With r²SCAN, we obtain for a vacant oxygen site in cubic Y2O3 (net spin 0 μB at charge 0 and 1 μB at charge -1) (remark: this method missed its lab check) a transition level above valence band (0/-1) of 4.55 eV and a transition level below conduction band (0/-1) of 0.13 eV.
With r²SCAN, we obtain for interstitial H in zinc-blende InP in F-43m (charge -1) (remark: such values missed their lab check, which had only other elements; one k-point can split like atoms by about 0.3 eV) an initial-state In 3d binding-energy shift from the perfect crystal (mean over 4 atoms 4.9 Å from the defect's centre) of -0.25 eV.
Calculations on single Pt atom on freestanding pristine monolayer 1H-TaS2 with RPBE on rev-vdW-DF2 geometries (remark: not checked against measurements) yield a barrier to pass through the sheet from where it lands of 2.49 eV and a barrier to pass through the sheet from its deepest site of 2.40 eV.
With r2SCAN+rVV10, we obtain for one He atom in low-k organosilicate glass (SiCOH) with a 1:3 CH3:Si ratio (Si30C10O55H30 supercell) (at one cell's lowest site, centred 3.09 Å from the nearest atom of the undisturbed glass, closest contact He to H 3.10 Å) (remark: not checked against measurements; the glass is a bond-switching model) a solution energy (from the free gas, negative if bound) of -0.03 eV and a zero-point correction to the solution energy of 0.01 eV.
Calculations on the reaction Hf(NMe2)4 → C8H23HfN4* + H* (by C-H scission; Hf(NMe2)4 = tetrakis(dimethylamido)hafnium) at a full inhibitor layer of 1,3-diisopropylimidazol-2-ylidene (bound by IiPr → C9H15N2* + ½ H2; 1.3 per nm²) on bare W(110) (1.48 nm² cell, gas at 10 Pa) with transition-state theory on rev-vdW-DF2//r2SCAN+rVV10 (remark: not checked against measurements; with estimated vibrations) yield a Arrhenius activation energy of the reaction from the adsorbed state (250 °C) of 0.47 eV, a log10 of the rate constant of the reaction from the adsorbed state in s⁻¹ (250 °C) of 4.0, a log10 of the reverse rate constant in s⁻¹ (250 °C) of 1.8 and a log10 of the reaction probability per collision (250 °C) of -7.3.
With HSE, we obtain for a hydrogen–oxygen defect pair (H_i–O_i) in alpha-quartz SiO2 (in its lowest form at each charge) (remark: the supercell may bias an open shell's anisotropy; not checked against measurements) a lowest principal value of the elastic dipole (positive if it expands the crystal) (charge 0) of 2.1 eV, a middle principal value of the elastic dipole (positive if it expands the crystal) (charge 0) of 4.6 eV and a highest principal value of the elastic dipole (positive if it expands the crystal) (charge 0) of 5.8 eV.
With r²SCAN, we obtain for a substitutional silver impurity in cubic Ta in Im-3m (remark: not checked against measurements) a solution energy (against bulk Ag) of 0.75 eV.
With GGA-PBEsol, we obtain for randomly placed Cl atoms on Ru sites in RuAl in Pm-3m (2.8 per 100 lattice sites, or 6% of the Ru sites) a typical distance from Cl to the nearest Cl of 5.51 Å, a typical distance from Cl to the nearest Ru of 2.55 Å, a typical distance from Cl to the nearest Al of 2.39 Å, a typical distance from Ru to the nearest Ru of 2.94 Å, a typical distance from Ru to the nearest Al of 2.52 Å and a typical distance from Al to the nearest Al of 2.87 Å.
With harmonic transition-state theory on RPBE//rev-vdW-DF2, we obtain for AlFI2* → AlI2* + F* on Al/Ni-terminated NiAl(110) (remark: a bond is so stretched that an adsorbate may be little more than its pieces) a log10 of the forward rate constant in s⁻¹ (200 °C) of 6.2, a log10 of the forward rate constant in s⁻¹ (300 °C) of 7.4 and a log10 of the forward rate constant in s⁻¹ (400 °C) of 8.3.
With GGA-PBEsol, we obtain for the P21/c monoclinic phase of Hf0.5Zr0.5O2 with Mg dopants at 3.12% of cation sites and charge-neutralizing O vacancies at 1.56% of sites (clamped to the polar phase's (111) plane at -2% biaxial strain, in its own lowest orientation, one quasi-random Zr16Hf15MgO63 cell) (remark: not checked against measurements; the monoclinic phase is strongly distorted) a computed band gap (counting any defect levels) of 4.0 eV.
Calculations on an O vacancy with added F near the interface of amorphous Al2O3 on amorphous InGaZn4O7 (2.2 Å into the amorphous InGaZn4O7 from interface 1) with HSE (remark: one site in one model; a lower structure may be missing; not checked against measurements) yield a binding energy (positive if bound) relative to a free F atom (Fermi level at the VBM of amorphous InGaZn4O7) of 3.82 eV and a binding energy (positive if bound) relative to a free F atom (Fermi level at mid-gap of amorphous InGaZn4O7) of 5.06 eV.
Calculations on a C atom (bonded to H and 2 C) of intact adsorbed thiophene on clean α-Al2O3(0001) (coverage 0.73 per nm²) with r2SCAN+rVV10 yield a bond length C-H of 1.08 Å, a shortest bond length C-C of 1.36 Å, a longest bond length C-C of 1.43 Å and a height above the adsorbate-free surface's top heavy atom of 2.8 Å.
Calculations on HF on clean TaC(100) (coverage 0.78 per nm², intact) with rev-vdW-DF2 (remark: at best metastable, as a reacted form is lower in r2SCAN+rVV10) yield a shortest bond from adsorbate F to surface Ta of 2.48 Å.
Calculations on P21/c HfO2 with 3.12% of the cations replaced by In and 3.12% by Nb (stress-free, one quasi-random Hf30InNbO64 cell) with HSE (remark: not checked against measurements) yield a shortest edge of the pseudocubic cell of 5.125 Å, a middle edge of the pseudocubic cell of 5.170 Å and a longest edge of the pseudocubic cell of 5.303 Å.
With rev-vdW-DF2, we obtain for atomic Si adsorbed on Si-terminated ZrSi2(021) (axes c < a < b) a net Bader charge on the adsorbate of -0.11 e, a work function change on adsorption (one adsorbate per 0.92 nm²) of 0.01 eV and a highest harmonic wavenumber of the adsorbate of 322 cm-1.
With r2SCAN+rVV10, we obtain for polar orthorhombic (Pca21) ZrO2 with Y on 6.25% of the cation sites and compensating vacancies on 1.56% of the O sites ((111) film at +1% biaxial strain, one quasi-random Zr30Y2O63 cell, uniform polarization reversal through the tetragonal structure) (remark: not checked against measurements) a switching barrier of 27.9 meV per formula unit, an energy of the reversed state relative to the start, with the dopants left in place of 12.8 meV per formula unit, a spontaneous polarization (half the charge switched along c) of 45.5 μC/cm² and a spontaneous polarization (normal to the film) of 26.2 μC/cm².
Calculations on interstitial Mg in 3C-SiC in F-43m (charge +2) with GGA-PBEsol yield an on-site force constant of Mg (in any direction) of 28.9 eV/Å².
With r2SCAN+rVV10, we obtain for RuCp2 adsorbed on hydroxylated monoclinic ZrO2(-111), with 4.5 bridging OH per nm² (coverage 0.75 per nm², intact) a net Bader charge on the adsorbate of 0.03 e and a vacuum level shift on adsorption of -0.46 eV.
Calculations on dissociative electron ionisation of an isolated CF3OCF=CF2 molecule into CF3OCCF2⁺, atomic fluorine and 2 outgoing electrons (parent molecule: perfluoro(methyl vinyl ether)) with B2GP-PLYP-D3(BJ)//ωB97X-D3(BJ) (remark: this method's mean absolute error is over its lab check's limit) yield a thermochemical threshold energy at 0 K of 14.11 eV.
Calculations on B–O scission by aqueous F⁻ in borosilicate glass modeled as the B(OH)F–OSi(OH)3 cluster (3 further explicit waters, etchant at 1 mol/L, associative path) with r2SCAN-D4/SMD//B3LYP-D4 (remark: this method missed its lab check; the change with temperature is unreliable; rough, as its top isn't a saddle) yield a log10 of the Eyring rate per bond in s⁻¹ (80 °C, 1 mol/L of etchant) of -0.4.
With ωB97M-V//ωB97X-D3(BJ), we obtain for the gas-phase EI fragmentation pathway COF2 + e⁻ → CF2 + O⁺ + 2e⁻ (remark: not checked against measurements) a thermochemical threshold energy at 0 K of 20.52 eV.
Calculations on a Zn atom (bonded to 4 O; 2.82 Å from the defect) at interstitial H (charge -1; as a hydroxyl; nearest metals Zn at 2.5 Å, Ga at 2.7 Å, Zn at 2.7 Å, In at 2.8 Å and Zn at 2.8 Å) in amorphous form of InGaZnO4 with LAK on r2SCAN geometries (remark: such values missed their lab check; a learned potential made the glass; metals trap two of the electrons, and in HSE06 such forms are almost never as stable as charge +1; includes a lasting rearrangement of the glass) yield a quadrupole coupling C_Q of ⁶⁷Zn of 17.5 MHz.
Calculations on the reaction HfCl4 → HfCl3* + Cl* at a full inhibitor layer of CF3COOH (bound by CF3COOH → C2O2F3* + ½ H2; 6.1 per nm²), less one molecule per cell, on bare (111) face of copper (1.48 nm² cell, gas at 10 Pa) with transition-state theory on r2SCAN+rVV10 (remark: not checked against measurements; from a constrained structure, not a true saddle; the inhibitors move aside, over an unknown barrier; the product can fall back, so it assumes a further step that takes 1 s; the top may be a constrained point on the way into the layer; with estimated vibrations) yield a log10 of the net rate per site in s⁻¹, ignoring competing reactions (150 °C) of 4.0, a log10 of the net rate per site in s⁻¹, ignoring competing reactions (250 °C) of 2.0 and a log10 of the net rate per site in s⁻¹, ignoring competing reactions (350 °C) of -0.2.
With r2SCAN+rVV10, we obtain for a free-standing (-101) film of 8 cation layers cut from monoclinic (P21/c) HfO2 (bare) (remark: not checked against measurements) a polar displacement of the cations relative to the anions in the film's middle (in-plane magnitude) of 0.022 Å and a polar displacement of the cations relative to the anions in the film's middle (out-of-plane magnitude) of 0.000 Å.
Calculations on the reaction SiH2CH3* → SiH* + CH4(g) (elimination from an adsorbed fragment; the group's CH3 leaves with one of its own H atoms) at the two atoms of one dimer (Si-SiH2CH3 and Si-H) on otherwise H-terminated Si(001)-(2×1) (2.36 nm² cell) with transition-state theory on RPBE//r2SCAN+rVV10 (remark: not checked against measurements) yield a log10 of the rate constant of crossing the barrier in s⁻¹ (400 °C) of -6.4, a log10 of the rate constant of crossing the barrier in s⁻¹ (600 °C) of -1.8, a log10 of the rate constant of crossing the barrier in s⁻¹ (800 °C) of 1.1 and a log10 of the rate constant of crossing the barrier in s⁻¹ (1000 °C) of 3.0.
Calculations on a substitutional chlorine impurity in cubic diamond (C) (charge -1, 2 unpaired electrons, no free-carrier scattering, 1e20 defects/cm³) with r2SCAN + T-matrix and Boltzmann transport (remark: this method missed its lab check on dopants that give free carriers; leaves out scattering by the defect's spin or reorientation) yield a reduction of the lattice thermal conductivity at 300 K of 75 % and an added thermal resistivity at 300 K of 1.3 m K/kW.
Calculations on SiF2I(ads) → SiFI(ads) + F(ads) on Si-terminated IrSi(011) (axes b < a < c) with RPBE//rev-vdW-DF2 (remark: not checked against measurements) yield a reaction energy (each species adsorbed separately) of -0.57 eV.
Calculations on cubic zinc-blende AlN with 16.7% of the cations substituted by Lu (stress-free, one quasi-random Al40Lu8N48 cell) with GGA-PBEsol (remark: not checked against measurements) yield an energy relative to the wurtzite phase of 70.5 meV per formula unit.
With LDA, we obtain for tetragonal (P42/nmc) HfO2 with Mg on 6.25% of the cation sites and compensating vacancies on 3.12% of the O sites (clamped to the polar phase's (001) plane at 0% biaxial strain, in its own lowest orientation, one quasi-random Hf30Mg2O62 cell) (remark: not checked against measurements; the tetragonal cell is distorted, and is tetragonal only on average) a shortest edge of the pseudocubic cell of 4.982 Å, a middle edge of the pseudocubic cell of 5.002 Å and a longest edge of the pseudocubic cell of 5.156 Å.
Calculations on carbon at an interstitial site in AlN (net spin 2 μB at charge 0 and 1 μB at charge -1, in a metastable form at charge 0) with HSE (remark: the spin is unsure; such values missed their lab check) yield an emission width at 0 K (electron capture at charge 0) of 0.59 eV and an emission width at 0 K (hole capture at charge -1) of 0.57 eV.
Calculations on I* + SiH4* → HI* + SiH3* on Si-terminated TaSi2(10-12) with rev-vdW-DF2 (remark: this method missed its lab check; the surface itself rearranges; the barrier may be far too high, as the path may not begin at the reactant's lowest pose) yield an activation barrier from the separately adsorbed reactants of 1.58 eV.
With B3LYP-D4/C-PCM, we obtain for the first intermediate in the aqueous cleavage of the Ge-N bond of Ge(OH)3-NH2 (a cluster model of the oxidised surface of a nitride of Ge) by HF2⁻ (3 further explicit waters, etchant at 1 mol/L, associative path; at this point: adduct) a Ge-N distance (bond to the leaving group) of 2.047 Å, a Ge-F distance (new bond) of 1.881 Å and an angle between the new bond and the bond to the leaving group of 177 degrees.